Simulation summary

vitreous Zn2SiO4, reaction Zn-O + CH3OH → Zn-OCH3 + H-O of one molecule with one Zn-O bond, at one 2.05 Å bond picked for a low transition state and for a low product, with the attacked Zn bonded to 4 O, and the leaving O to 1 Si and 2 Zn at angles of 121° and 122° to the bond, with the molecule beside it, before it reacts by r2SCAN+rVV10 (remark: a learned potential made the glass; other bonds change too) -> distance between the attacked Zn and the leaving O 1.97 Å, interatomic distance from the attacked Zn center to the O of the reacting molecule 2.26 Å, separation between the incoming molecule's O and the transferred H 0.98 Å, distance between the leaving-group oxygen and the transferring hydrogen 3.14 Å